TaTiSi2P2 [No. 99] by DFT-PBEsol → C33 379.2 GPa, C44 45.01 GPa, Drude ħω_p (rms average over x, y and z) 3.722 eV, basal-plane Drude plasma energy ħω_p 4.324 eV, Drude plasma energy ħω_p along the c axis 2.044 eV, product of resistivity and electron mean free path, averaged over directions 20.47 10⁻¹⁶ Ω m²
SrBi2HfO6 [No. 146] by DFT-PBEsol → C33 100.6 GPa, C44 29.96 GPa, ν (Hill average) 0.406, isotropic aggregate VP 3.705 km/s, isotropic aggregate VS 1.474 km/s, ΘD (elastic) 199.7 K
Sc3As2S [No. 164] by hybrid DFT (HSE06) → C33 163.8 GPa, C44 77.47 GPa, ν (Hill average) 0.220, isotropic aggregate VP 6.359 km/s, isotropic aggregate VS 3.811 km/s, ΘD (elastic) 466.8 K
MgCeCo2P2 [P-3m1] by DFT (r2SCAN) → C33 242.6 GPa, C44 86.44 GPa, ν (Hill average) 0.254, isotropic aggregate VP 6.130 km/s, isotropic aggregate VS 3.520 km/s, ΘD (elastic) 474.1 K